First-principles data

Task: estimate the transition-state theory on ωB97M-V//r2SCAN+rVV10 result for the reaction O-[C8H11O2Si]* + HfCp(NMe2)3 → O-Hf(C5H5)(NMe2)2* + [C8H11O2Si]NMe2 (HfCp(NMe2)3 = (cyclopentadienyl)tris(dimethylamido)hafnium) at a full inhibitor layer of trimethoxy(phenyl)silane (bound by SiPh(OMe)3 + H* → SiC8H11O2* + CH4O; 2.1 per nm²), less one molecule per cell, on amorphous SiO2 with 4.1 OH per nm² (1.45 nm² cell, gas at 10 Pa) (remark: not checked against measurements; an unconfirmed saddle; one patch of a glass that a learned potential made; the reference layer relaxed to a lower form; the slab has a lower form; with estimated vibrations).
Answer: base-10 logarithm of the unimolecular rate constant from the adsorbed state in s⁻¹ at 250 °C -3.5

Q: What does r2SCAN + dilute-defect thermodynamics give for Al3V (I4/mmm) (0.2 at.% excess V, D022 structure) (remark: this method missed its lab check on diffusion in compounds; a lower path may exist; uses lower magnetic states in which it wasn't relaxed)?
A: The effective diffusion activation energy parallel to c at 300 °C, divacancy mechanism, including formation and migration terms is 6.47 eV, the effective activation energy of Al interstitial diffusion along the c axis at 300 °C (formation + migration) is 6.73 eV and the effective activation energy of V interstitial diffusion along the c axis at 300 °C (formation + migration) is 6.30 eV.

Q: What does LAK on r2SCAN geometries give for an O atom (bonded to 1 Ga and 2 Zn; 2.76 Å from the defect) at interstitial H (charge -1; as a hydroxyl; nearest metals Zn at 2.5 Å, Ga at 2.7 Å, Zn at 2.7 Å, In at 2.8 Å and Zn at 2.8 Å) in amorphous InGaZnO₄ (remark: such values missed their lab check; a learned potential made the glass; metals trap two of the electrons, and in HSE06 such forms are almost never as stable as charge +1; includes a lasting rearrangement of the glass)?
A: The ¹⁷O quadrupole coupling C_Q (eQV_zz/h) is 5.54 MHz.

Q: What does ωB97X-D3(BJ) give for the reactant complex of the gas-phase ligand exchange Sn(N(CH3)2)4 + AlH3 → SnH(N(CH3)2)3 + AlH2(N(CH3)2) (singlet state)?
A: The Sn-N internuclear distance for the bond broken in going from reactants to products is 2.13 Å, the tin-nitrogen bond order from Mayer analysis for the bond that the reaction breaks is 0.57, the Al-H internuclear distance for the bond broken in going from reactants to products is 1.64 Å, the aluminum-hydrogen bond order from Mayer analysis for the bond that the reaction breaks is 0.73, the distance between the Sn and H atoms that become bonded in the reaction is 2.39 Å and the bond order (Mayer) of the Sn–H bond formed on going from reactants to products is 0.22.

Task: estimate the LAK on r2SCAN geometries result for a Zn atom (bonded to 4 O; 3.66 Å from the defect) at interstitial H (charge -1; as H on metal; nearest metals Ga at 1.6 Å, Zn at 2.0 Å, Zn at 2.8 Å, Zn at 2.9 Å and Zn at 3.1 Å) in amorphous Ga-Zn-O with Ga:Zn = 1:5 (remark: such values missed their lab check; a learned potential made the glass; usually not the lowest form at this charge; includes a lasting rearrangement of the glass).
Answer: QCC C_Q for Zn-67 -14.0 MHz

Task: estimate the r2SCAN result for an In atom (bonded to 5 O at 2.12 to 2.23 Å) in amorphous In-Ga-Zn oxide (In:Ga:Zn = 5:1:6) (defect-free, quenched sample 4) (remark: such values missed their lab check, which had only other elements; a learned potential made the glass).
Answer: indium-115 quadrupolar coupling C_Q 93 MHz and asymmetry parameter of the nuclear quadrupole interaction 0.87

Task: estimate the r2SCAN+rVV10 result for the reaction Si-O + HF → Si-F + H-O of one molecule with one Si-O bond in BPSG (Si₂₈B₆P₄O₇₅ model, Si:B:P = 14:3:2) (at one 1.61 Å bond picked for a low product, with the attacked Si bonded to 4 O, and the leaving O to 1 B and 1 Si at an angle of 130° to the bond, before the molecule comes) (remark: the glass is a bond-switching model).
Answer: q_Bader(attacked Si) 3.26 e and partial charge (Bader) on the leaving O -1.63 e

Task: estimate the RPBE//r2SCAN+rVV10 result for the reaction Cl* + H* → HCl(g) (recombinative desorption) at the two atoms of one dimer (Si-Cl and Si-H) on otherwise clean Si0.25Ge0.75(001)-2×1, strained to the lattice of Si (−3.0%) (2.36 nm² cell) (remark: not checked against measurements; one random arrangement of the alloy).
Answer: ΔE_rxn (separated products) 2.18 eV, reaction energy with products still adsorbed 2.15 eV and E_des of the gaseous product 0.03 eV

Task: estimate the LDA result for w-AlN:Gd with Gd at 8.33% of cation sites (+1% biaxially strained (0001) film, disorder represented by a single Al₄₄Gd₄N₄₈ SQS, concerted polarization flip through the flat-layered hexagonal structure) (remark: the same calculation in r2SCAN+rVV10 missed its lab check; real films switch at far lower fields).
Answer: intrinsic E_c from the steepest slope of the path (forward) 29.9 MV/cm and homogeneous-switching coercive field from the path's steepest slope, backward 29.8 MV/cm

Q: What does HSE06 on r2SCAN+rVV10 geometries give for layered hexagonal Al₀.₆₇Sc₀.₃₃N with Ge donors on 12.5% of the cation sublattice and compensating metal-site vacancies on 4.17% of it, flat layers imposed (fully relaxed Al₂₄Sc₁₆Ge₆N₄₈ supercell, one special quasi-random structure) (remark: this method missed its lab check)?
A: The computed energy gap (counting any defect levels) is 3.1 eV.

Q: What does r2SCAN+rVV10 give for a vacuum-separated Hf₀.₅Zr₀.₅O₂ (011) slab containing 12 cation planes and constructed from the non-centrosymmetric orthorhombic structure (space group Pca2_1) (polarization along c, alternating Hf and Zr planes, 1×2 supercell, 1 O²⁻ moved from the negative to the positive surface per 75 Å² cell) (remark: not checked against measurements; rough, as the bare film leaves this phase)?
A: The reaction energy ΔE_r for placing charges on the bare slab's two surfaces (per pair, exothermic if negative) is 0.706 eV.

Task: estimate the HISS + transition-state theory with a kT/h prefactor result for a •N=Si2 center near the interface of Si₂N₂O on Si(001) (4.7 Å into the amorphous Si2N2O from interface 2, total charge 0, reaction: N-H + H′2 → N-H′ + HH′) (remark: one path at one site in one model; not checked against measurements).
Answer: common logarithm of the forward rate coefficient in s⁻¹, with zero-point correction, at 125 °C -23.5, common logarithm of the forward rate coefficient in s⁻¹, with zero-point correction, at 400 °C -8.4, log10 k_r (s⁻¹, ZPE-corrected, T = 125 °C) -23.5 and log10 k_r (s⁻¹, ZPE-corrected, T = 400 °C) -8.4

Task: estimate the HSE06 result for Zn at a substitutional site next to Sb at a substitutional site in Si (charge 0, spin 1/2, about Cs symmetry, nucleus: Si with 4 Si at 2.35 to 2.36 Å, 3.79 Å from the atom with the most spin, mean of 2 alike, the lower in isotropic coupling's size of 2 such) (remark: probably depends on the cell's size; the isotropic part lacks core polarization).
Answer: Si-29 contact hyperfine constant -4.88 MHz and anisotropic HF interaction constant b for ²⁹Si (defined by A∥ = a + 2b) -2.44 MHz

Task: estimate the DD-r2SCAN result for Au in an interstitial position in β-Si₃N₄ (lowest-energy configuration for each charge state) (remark: not checked against measurements).
Answer: ΔV_rel (q = -1, E_F = E_V) 5.3 Å3, Ω_rel for q = -1 with E_F at the conduction-band minimum 3.1 Å3, strain derivative of the defect formation energy, dE_f/dε, for biaxial tension in the (001) plane, q = -1, E_F at the VBM -167 meV/% and formation energy strain slope, uniaxial tension ∥ [100], q = -1, E_F − E_VBM = 0 -48 meV/%

Q: What does ωB97M-V//ωB97X-D3(BJ) give for the gas-phase reaction SiCl(CH3)3 + SiH3OH → Si(CH3)3(OSiH3) + HCl (second reactant: a molecular model of a lone silanol, in its smallest model; surface modeled: silica) (remark: not checked against measurements)?
A: The activation enthalpy at 298 K relative to the separated reactants on the singlet surface is 100.9 kJ mol⁻¹.

Task: estimate the optB88-vdW//rev-vdW-DF2 result for the reaction Ir(CH3C(O)CC(CH3)O)(acac)* → Ir(acac)* + CH3C(O)CC(CH3)O* on Ir(211) (acac: acetylacetonate) (remark: the same calculation in rev-vdW-DF2 missed its lab check).
Answer: activation energy from the adsorbed reactant 0.86 eV